Simulation summary

| formula | space group | theory | result |
|---|---|---|---|
| Sc2Rh5SiB2 | P4/mbm, no. 127 | DFT (r2SCAN) | average interband ε₂ between 800 and 2500 nm 28 |
| Na3SrB5O10 | P-1, no. 2 | r2SCAN shifted to the HSE06 gap | optical absorption edge at 1 μm⁻¹ (direct transitions only) 6.74 eV; calculated absorption onset energy minus bandgap 0.32 eV; optical absorption edge at 10 μm⁻¹ (direct transitions only) 8.40 eV; α at 589 nm (direct transitions only) 0.00 per μm; limiting efficiency of a 0.5-micrometre-thick solar cell based on the direct absorption spectrum 0.0 % |